Relaxed structures from a DFT study of these cases:
- bulk polar (Pca21) HfO2; stress-free
- bulk bcc Mo; stress-free
- a shorted capacitor of polar (Pca21) HfO2 (001) between Mo(110) electrodes; 8 cation planes thick, bcc Mo strained to fit the film, abrupt single-domain model

They can include metastable forms, forms that only their symmetry keeps from distorting, and reference structures, such as a clean host or a free molecule. Many lattices were held, and may come from another functional. Learned potentials proposed many of the starting structures, and made any amorphous part.

A periodic stack of film and electrode (48 Hf, 55 Mo and 102 O atoms), relaxed in r2SCAN+rVV10 with its third lattice vector free:
205
Lattice="5.2214 0 0 0 15.0354 0 -0.4434 0.4326 31.8473" pbc="T T T"
Hf 5.086 9.992 0.041
O 0.807 6.6 0.55
O 3.377 10.977 0.644
O 3.377 0.961 0.65
O 0.775 1.554 0.702
O 3.457 5.98 0.769
O 0.832 11.583 0.788
O 1.448 8.949 1.077
O 3.996 13.554 1.129
O 1.392 14.042 1.145
O 3.999 3.527 1.159
O 1.393 4.02 1.16
O 4.044 8.59 1.194
Hf 0.192 2.587 2.44
Hf 0.201 7.552 2.408
Hf 2.777 9.966 2.436
Hf 2.796 14.985 2.423
Hf 2.815 4.898 2.472
Hf 0.189 12.645 2.462
O 1.947 6.612 3.128
O 4.529 10.937 3.137
O 4.549 0.904 3.155
O 1.944 1.624 3.165
O 4.564 5.905 3.181
O 1.925 11.635 3.198
O 1.216 8.958 3.641
O 3.867 3.55 3.71
O 1.251 3.961 3.704
O 3.832 8.586 3.682
O 3.843 13.601 3.686
O 1.245 14.003 3.695
Hf 2.465 7.607 4.947
Hf 5.066 9.941 4.943
Hf 2.459 2.595 4.981
Hf 5.079 4.92 4.985
Hf 2.459 12.63 4.975
Hf 5.066 14.956 4.969
O 3.318 0.894 5.669
O 0.705 1.622 5.664
O 3.319 5.906 5.656
O 0.716 6.629 5.655
O 3.327 10.924 5.658
O 0.705 11.643 5.66
O 4.014 3.557 6.232
O 1.405 3.967 6.231
O 4.021 8.571 6.207
O 1.411 8.982 6.192
O 4.015 13.584 6.224
O 1.401 13.996 6.226
Hf 0.191 2.594 7.495
Hf 2.805 4.928 7.49
Hf 0.196 7.613 7.472
Hf 2.807 9.941 7.473
Hf 0.194 12.62 7.486
Hf 2.804 14.947 7.493
O 4.557 0.888 8.179
O 1.949 1.622 8.172
O 4.561 5.906 8.168
O 1.945 6.634 8.173
O 4.556 10.915 8.172
O 1.947 11.644 8.172
O 3.86 3.558 8.746
O 1.252 3.967 8.745
O 3.862 8.568 8.734
O 1.251 8.981 8.729
O 1.25 13.989 8.75
O 3.862 13.577 8.75
Hf 2.459 2.594 10.006
Hf 5.073 4.926 10.001
Hf 2.461 7.614 9.998
Hf 5.072 9.937 9.999
Hf 2.458 12.622 10.008
Hf 5.067 14.942 10.013
O 3.31 0.883 10.691
O 0.696 1.625 10.676
O 3.319 5.907 10.687
O 0.712 6.628 10.698
O 3.316 10.911 10.682
O 0.707 11.642 10.696
O 4.011 3.56 11.256
O 1.398 3.965 11.262
O 4.016 8.567 11.258
O 1.404 8.978 11.255
O 4.008 13.573 11.278
O 1.399 13.99 11.272
Hf 0.182 2.59 12.513
Hf 2.796 4.93 12.511
Hf 0.194 7.612 12.522
Hf 2.805 9.944 12.514
Hf 0.2 12.619 12.535
Hf 2.804 14.943 12.535
O 4.562 0.876 13.198
O 1.947 1.631 13.175
O 4.544 5.914 13.226
O 1.946 6.63 13.22
O 4.56 10.91 13.2
O 1.957 11.648 13.217
O 3.847 3.562 13.766
O 1.238 3.966 13.781
O 3.86 8.578 13.78
O 1.25 8.984 13.774
O 3.869 13.563 13.807
O 1.258 13.998 13.796
Hf 2.432 2.591 15.023
Hf -0.166 4.911 15.035
Hf 2.446 7.648 15.044
Hf -0.164 9.941 15.046
Hf 2.446 12.63 15.066
Hf -0.181 14.917 15.053
O 3.276 0.852 15.67
O 0.681 1.611 15.714
O 0.735 6.613 15.729
O 0.68 11.683 15.699
O 3.356 5.956 15.826
O 3.326 10.932 15.771
O 3.927 3.539 16.257
O 1.336 3.961 16.315
O 3.966 8.555 16.301
O 1.349 9.009 16.286
O 1.323 14.017 16.33
O 3.937 13.566 16.377
Hf 0.149 2.57 17.539
Hf 2.803 4.924 17.535
Hf 0.218 7.627 17.549
Hf 2.85 9.92 17.616
Hf 0.253 12.622 17.585
Hf 2.796 14.955 17.571
O 3.724 1.568 18.208
O 1.279 11.028 18.227
O 1.197 5.921 18.332
O 1.129 0.955 18.381
O 3.915 11.578 18.465
O 3.866 6.565 18.58
O 1.904 8.338 18.622
O 4.308 4.076 18.661
O 4.519 9.082 18.731
O 1.865 13.394 18.796
O 1.625 3.474 18.854
O 4.46 14.266 18.871
Mo 2.229 6.681 20.03
Mo 0.183 5.074 20.19
Mo 0.974 14.742 20.173
Mo 3.616 0.887 20.313
Mo 3.165 3.494 20.324
Mo 4.302 10.44 20.299
Mo 1.472 11.781 20.308
Mo 3.782 12.925 20.26
Mo 0.854 2.175 20.371
Mo 4.675 7.696 20.418
Mo 1.967 9.16 20.569
Mo 2.063 1.53 22.446
Mo 4.476 2.921 22.439
Mo 1.591 4.348 22.351
Mo 3.915 5.623 22.386
Mo 0.072 12.499 22.411
Mo 2.461 13.848 22.437
Mo 1.026 7.026 22.482
Mo 3.388 8.368 22.511
Mo 4.857 15.179 22.461
Mo 0.509 9.775 22.553
Mo 2.898 11.145 22.552
Mo 0.611 2.233 24.601
Mo 2.963 3.6 24.612
Mo 0.118 4.971 24.63
Mo 2.472 6.321 24.644
Mo 1.062 14.521 24.628
Mo 3.464 0.858 24.658
Mo 4.836 7.684 24.683
Mo 1.985 9.063 24.712
Mo 4.353 10.452 24.688
Mo 1.506 11.819 24.696
Mo 3.886 13.167 24.678
Mo 1.999 1.527 26.783
Mo 4.413 2.917 26.801
Mo 1.546 4.26 26.795
Mo 3.888 5.646 26.837
Mo 1.049 7.019 26.862
Mo 3.413 8.338 26.897
Mo 0.543 9.718 26.854
Mo 2.911 11.102 26.873
Mo 0.105 12.535 26.898
Mo 2.47 13.867 26.875
Mo 4.842 15.218 26.865
Mo 2.925 3.484 28.853
Mo 0.196 5.003 28.859
Mo 1.623 11.75 28.916
Mo 3.406 0.96 28.951
Mo 4.419 10.435 28.971
Mo 0.503 2.206 29.067
Mo 2.504 6.222 29.108
Mo 4.706 7.534 29.125
Mo 1.939 8.924 29.057
Mo 3.874 13.051 29.127
Mo 1.066 14.712 29.074
O 0.859 10.375 30.325
O 3.621 9.129 30.481
O 2.9 14.572 30.462
O 0.279 3.79 30.588
O 2.844 4.632 30.621
O 0.196 13.721 30.663
Hf 4.593 5.327 31.731
Hf 1.971 3.065 31.774
Hf 2.136 7.976 31.824
Hf 1.985 13.072 31.773
Hf 4.598 15.401 31.772

A periodic stack of film and electrode (48 Hf, 55 Mo and 102 O atoms), relaxed in r2SCAN+rVV10 with its third lattice vector free:
205
Lattice="5.2214 0 0 0 15.0354 0 1.172 3.6273 31.9838" pbc="T T T"
Hf 5.068 4.866 0.035
O 3.351 0.921 0.58
O 3.315 10.941 0.607
O 0.696 11.555 0.636
O 0.765 1.58 0.713
O 3.328 5.918 0.75
O 0.74 6.586 0.672
O 3.998 13.571 1.005
O 1.386 8.936 1.132
O 3.986 8.562 1.167
O 1.38 13.935 1.151
O 3.986 3.519 1.26
O 1.38 3.959 1.311
Hf 0.173 7.574 2.438
Hf 2.751 9.934 2.417
Hf 0.131 12.596 2.4
Hf 2.775 14.976 2.378
Hf 0.186 2.597 2.532
Hf 2.794 4.934 2.531
O 4.527 0.87 3.116
O 4.494 10.912 3.127
O 1.878 11.625 3.117
O 1.934 1.598 3.183
O 4.55 5.892 3.203
O 1.91 6.62 3.191
O 3.797 13.577 3.617
O 3.81 8.565 3.688
O 1.203 8.97 3.68
O 1.191 13.972 3.66
O 3.851 3.539 3.767
O 1.237 3.954 3.788
Hf 5.027 9.931 4.947
Hf 2.415 12.616 4.923
Hf 5.043 14.937 4.941
Hf 2.436 2.591 5.021
Hf 5.048 4.92 5.03
Hf 2.431 7.612 4.979
O 3.276 10.912 5.635
O 0.67 11.638 5.63
O 3.295 0.876 5.655
O 0.666 1.609 5.663
O 3.282 5.897 5.684
O 0.682 6.63 5.687
O 3.984 8.566 6.222
O 1.366 8.982 6.217
O 3.983 13.566 6.182
O 1.374 13.983 6.197
O 3.979 3.548 6.274
O 1.371 3.955 6.282
Hf 5.388 2.588 7.519
Hf 2.777 4.923 7.524
Hf 5.382 7.608 7.495
Hf 2.771 9.937 7.473
Hf 5.381 12.614 7.459
Hf 2.772 14.94 7.471
O 1.927 1.616 8.177
O 4.536 5.892 8.189
O 1.919 6.636 8.182
O 4.527 10.908 8.155
O 1.913 11.645 8.151
O 4.528 15.91 8.169
O 3.826 8.565 8.744
O 1.221 8.98 8.742
O 3.83 13.57 8.724
O 1.215 13.985 8.726
O 3.838 3.546 8.781
O 1.227 3.961 8.789
Hf 2.426 2.597 10.032
Hf 5.036 4.916 10.035
Hf 2.425 7.603 10.009
Hf 5.033 9.929 9.993
Hf 2.424 12.618 9.983
Hf 5.039 14.946 9.995
O 0.661 1.628 10.685
O 3.268 5.88 10.686
O 0.659 6.644 10.673
O 3.273 10.902 10.669
O 0.663 11.649 10.66
O 3.274 15.905 10.672
O 1.369 13.989 11.25
O 3.973 3.539 11.297
O 1.362 3.968 11.314
O 3.976 8.559 11.266
O 1.359 8.981 11.263
O 3.973 13.57 11.254
Hf 5.399 2.594 12.546
Hf 2.791 4.928 12.548
Hf 5.387 7.594 12.519
Hf 2.775 9.923 12.505
Hf 5.383 12.611 12.49
Hf 2.777 14.95 12.509
O 4.58 5.843 13.149
O 1.959 6.68 13.136
O 4.568 15.873 13.143
O 1.959 1.654 13.167
O 4.535 10.893 13.167
O 1.922 11.651 13.153
O 3.871 3.524 13.819
O 3.837 8.547 13.79
O 1.226 8.997 13.788
O 3.846 13.55 13.792
O 1.235 13.985 13.765
O 1.261 3.987 13.86
Hf 2.386 7.638 15.022
Hf 5.002 9.928 15.019
Hf 2.41 12.576 14.994
Hf 5.032 14.914 14.993
Hf 2.429 2.612 15.054
Hf 5.032 4.922 15.058
O 3.216 5.859 15.523
O 0.616 6.696 15.535
O 3.211 10.843 15.626
O 3.269 15.873 15.578
O 0.639 16.689 15.58
O 0.622 11.648 15.655
O 3.915 3.6 16.344
O 3.926 8.526 16.347
O 1.258 9.038 16.349
O 1.346 13.902 16.289
O 3.916 13.59 16.371
O 1.32 3.918 16.492
Hf 5.264 2.476 17.481
Hf 2.777 5.075 17.467
Hf 5.389 7.587 17.5
Hf 5.349 12.613 17.508
Hf 2.704 14.955 17.485
Hf 2.788 9.822 17.551
O 4.725 5.718 17.817
O 2.099 6.946 17.794
O 0.844 15.717 17.949
O 4.169 11.136 18.044
O 3.4 16.774 17.981
O 1.529 11.288 18.366
Mo 4.893 5.686 19.941
Mo 2.165 7.235 19.915
Mo 0.769 15.281 19.958
Mo 3.258 16.779 20.037
Mo 4.455 8.523 20.126
Mo 1.547 9.879 20.095
Mo 1.404 12.657 20.066
Mo 3.71 13.983 20.137
Mo 4.098 11.257 20.167
Mo 5.513 3.084 20.284
Mo 2.653 4.41 20.253
Mo 3.591 6.497 22.245
Mo 5.957 7.812 22.222
Mo 2.205 14.678 22.238
Mo 4.085 3.752 22.302
Mo 1.229 5.164 22.277
Mo 3.093 9.193 22.258
Mo 5.498 10.577 22.253
Mo 2.659 11.931 22.262
Mo 5.071 13.311 22.271
Mo 4.576 16.009 22.276
Mo 1.725 17.36 22.28
Mo 5.51 3.057 24.436
Mo 2.642 4.442 24.429
Mo 1.707 9.877 24.44
Mo 1.239 12.617 24.446
Mo 3.609 13.971 24.448
Mo 6 15.343 24.429
Mo 3.154 16.71 24.434
Mo 5.009 5.805 24.452
Mo 2.177 7.169 24.453
Mo 4.556 8.526 24.458
Mo 4.086 11.251 24.464
Mo 4.086 3.758 26.646
Mo 1.236 5.117 26.641
Mo 3.141 9.182 26.645
Mo 5.035 13.34 26.64
Mo 4.546 15.991 26.607
Mo 1.694 17.384 26.578
Mo 3.61 6.47 26.667
Mo 5.989 7.843 26.681
Mo 5.493 10.585 26.669
Mo 2.637 11.951 26.677
Mo 2.192 14.651 26.664
Mo 5.482 18.054 28.628
Mo 1.795 9.865 28.739
Mo 4.1 11.272 28.744
Mo 2.576 4.175 28.83
Mo 6.035 15.45 28.815
Mo 3.125 16.77 28.829
Mo 5.024 5.957 28.892
Mo 2.226 7.05 28.869
Mo 1.07 12.592 28.94
Mo 3.507 13.889 28.9
Mo 4.685 8.512 28.987
O 3.351 5.515 30.042
O 5.954 4.442 30.064
O 3.317 9.981 30.125
O 5.315 14.104 30.083
O 2.595 15.29 30.135
O 4.916 16.704 30.161
O 5.871 9.488 30.289
O 2.483 12.733 30.519
O 5.111 11.841 30.596
O 2.595 17.829 30.623
O 4.975 7.223 30.67
O 2.353 7.554 30.819
Hf 3.641 11.167 31.894
Hf 6.193 13.483 31.91
Hf 3.535 16.222 31.861
Hf 6.302 18.65 31.931
Hf 3.624 6.331 31.98
